Calculated properties

LDA predicts that NaIn2GaBr4 in P2/m (using the NaIn2GaI4 cell parameters) has a calculated smallest direct gap of 1.426 eV. LDA gives LiNaMoSe4 in I-4 (remark: doubtful: it relaxed to a cell whose proportions differ from the given one's by over 8%) a calculated smallest direct gap of 1.385 eV. r²SCAN gives Sr2CaO3 in P-3m1 (+1% biaxial strain in the (0001) plane) a calculated smallest direct gap of 3.994 eV. PBEsol gives Na3AuC4N4 in R3c a calculated smallest direct gap of 4.286 eV. HSE06 predicts that BaSr2ZnSi2O8 in P-3m1 ((11-20)-plane biaxial strain: -2.25%) has a calculated smallest direct gap of 6.692 eV. HSE06+D3(BJ) gives ZnSiN2 in R3m a calculated smallest direct gap of 2.095 eV. HSE06 gives PbSb2SnO6 in R3 a calculated smallest direct gap of 3.852 eV, a hole effective mass (harmonic mean over directions) of 1.382 m_e, a Voigt–Reuss–Hill shear modulus of 14.99 GPa, a VRH Young's modulus of 40.86 GPa, an elastic stiffness c11 of 111.4 GPa and an elastic stiffness c12 of 65.25 GPa. HSE06+D3 predicts that YClBr2 in C2/m ((001)-plane biaxial strain: +2.25%) has a calculated smallest direct gap of 5.429 eV, a strain energy Es of 3.804 meV atom⁻¹ and a half-trace of the in-plane stress tensor (compression negative) of 0.815 GPa. PBEsol gives CaBeF4 in I41/a ([110]–[001] shear strain: +3.6%) a calculated smallest direct gap of 8.044 eV. HSE06 gives Cd4MgZnSe5Te in Cm a calculated smallest direct gap of 1.655 eV. B3LYP gives Sr3S2Se in P-3m1 a calculated smallest direct gap of 4.203 eV. B3PW91 predicts that ordered AuIn0.5Ga0.5SeTe in C2 has a calculated smallest direct gap of 0.855 eV. HSE06 gives beta-Mg2Si (-3.6% axial strain along [001] at fixed cross-section) a calculated smallest direct gap of 2.660 eV, a strain energy Es of 11.45 meV atom⁻¹ and a uniaxial stress (tension positive) of -4.939 GPa. As measured, unstrained Mg2Si (fluorite, Fm-3m) has a smallest direct gap of 2.1 eV (Γ15 to Γ1 transition, from optical spectra). DD-RSH-CAM gives Hf2GeTiO8 in Cmm2 (using the Hf2ZrTiO8 cell parameters) a calculated smallest direct gap of 4.759 eV. LAK gives CsCuCl2 in P4/nmm a calculated smallest direct gap of 2.277 eV. evGW0@r²SCAN predicts that KHg2InSe4 in I222 has a calculated smallest direct gap of 2.932 eV.